Calculated properties

CdSnSe2 [P4/mmm]; r2SCAN meta-GGA; formation energy per atom: -0.52 eV atom⁻¹
monoclinic Al3GaPN3 [Pm, No. 6]; DFT (PBEsol); formation energy per atom: -0.91 eV atom⁻¹
tetragonal Al2NaRbSi2 [P4mm, No. 99]; DFT (PBEsol); formation energy per atom: -0.07 eV atom⁻¹
tetragonal Sn2InZr [P4/mmm, No. 123]; LAK; formation energy per atom: 0.03 eV atom⁻¹
tetragonal Sn2MgS2Se [I4/mmm, No. 139]; SCAN; formation energy per atom: -0.74 eV atom⁻¹
tetragonal Na6S2Se [I4/mmm, No. 139]; DFT (PBEsol); formation energy per atom: -1.06 eV atom⁻¹
Sc4InGeC2 [P-6m2]; SevenNet-l3i5 (machine-learned potential); formation energy per atom: -0.63 eV atom⁻¹
rhombohedral Ga4InPAs4 [R3m, No. 160]; PET-OMAD-S+D3(BJ) (machine-learned potential); formation energy per atom: -0.23 eV atom⁻¹